| compound | case | theory | ΔEf(q = +1) with the Fermi energy at the VBM [eV] | ΔEf(q = 0) with the Fermi energy at the VBM [eV] | ΔEf(q = -1) with the Fermi energy at the VBM [eV] |
|---|---|---|---|---|---|
| double perovskite La2ZnPtO6 | H_i, at the chemical potential limit most favorable to the defect | r2SCAN with HSE06 band edges | -0.32 | 2.20 | 4.39 |